## TaBeB (space group P-6m2)
anisotropic Eliashberg theory in PBEsol results
superconducting transition temperature from anisotropic Eliashberg theory: 0.0 K

## Rh2ZnB2 (space group I4/mmm)
anisotropic Eliashberg theory in PBEsol results
superconducting transition temperature from anisotropic Eliashberg theory: 0.0 K

## HfBeSi (space group P6_3/mmc)
anisotropic Eliashberg theory in PBEsol results
superconducting transition temperature from anisotropic Eliashberg theory: 0.0 K